Formula  Case  Theory  Remark  Result
gas-phase reaction Cu(hfac)2 + H2O → Cu(OH)(hfac) + Hhfac  hfac: hexafluoroacetylacetonato  r2SCAN-D4//PBE0-D3(BJ)  not checked against measurements  reaction enthalpy at 298 K 119.1 kJ/mol
unsaturated bond on a Ga atom bonded to three N atoms, close to the interface of SiO$_{2}$ on the polar faces of GaN  0.7 Å into the GaN from interface 1, the Ga face, (0001), of GaN against SiO2, total charge 0, reaction: Ga-H + HF → Ga-F + H2  RPBE  one path at one site in one model; the H2 is bound to the site; an end point may not be fully relaxed; the path dips below its end; not checked against measurements  energy of the final state relative to the neutral passivated site alone and HF in the gas -0.23 eV
removal of H$_{2}$O from gaseous SnH$_{2}$(OH$_{2}$) to leave SnH$_{2}$  -  CCSD(T)//ωB97X-D3(BJ)  not checked against measurements  bond dissociation energy at 0 K 0.45 eV
ion-pair production in the gas phase (e + Pt(OH)$_{2}$ → Pt(OH)⁺ + OH⁻ + e)  -  B2GP-PLYP-D3(BJ)//ωB97X-D3(BJ)  not checked against measurements; a ground state's spin is unsure  thermochemical threshold energy at 0 K 10.98 eV